Calculated properties

Q: What does r²SCAN ΔSCF on r²SCAN+rVV10 geometries give for a Cl atom (bonded to Hf, and to Ir of the surface; one of 3 alike) of intact adsorbed HfCl4 on uncovered (111) face of iridium (coverage = 0.98/nm2) (remark: its lab check passed, but had no case like this)?
A: The Fermi-referenced Cl 2p3/2 XPS binding energy calibrated to a single measured peak is 198.34 eV.

Q: What does ωB97M-V//ωB97X-D3(BJ) give for F atom loss from gas-phase RuH2F2⁻ to give RuH2F⁻ (remark: not checked against measurements)?
A: The E_diss at 0 K is 4.74 eV.